First-principles data

strontium superoxide (space group P2/m, monoclinic) | DFT-LDA | cell volume per atom: 13.6 Å³ per atom
HfTi2Zn3 (space group P-3m1) | DFT-LDA | electronic density of states near the Fermi level (within about 0.2 eV): 0.396 states/eV per atom
MgTeO4 (space group I-4, tetragonal) | revTPSS | formation energy from the elements: -1.43 eV atom⁻¹
ScRhGe (space group P-62m, hexagonal) | SevenNet-0 (machine-learned potential) | formation energy from the elements: -1.03 eV atom⁻¹
AlInSbBi (space group Pmm2), -1.6% biaxial strain in the (010) plane | PET-OMAD-S+D3(BJ) (machine-learned potential) | min. optical phonon freq. at Γ (imag. as negative): 30.58 cm⁻¹
wurtzite aluminum monophosphide, under biaxial strain of +1% in the (0001) plane | r²SCAN | out-of-plane strain ε⊥ for the (0001) orientation: -0.457 %
InAl2P2Sb (space group Cm) | HSE | reciprocal of the direction-averaged inverse hole effective mass: 0.229 mₑ
CaAs2O6 (space group C2/m, monoclinic) | optPBE-vdW | bulk elastic modulus: 42 GPa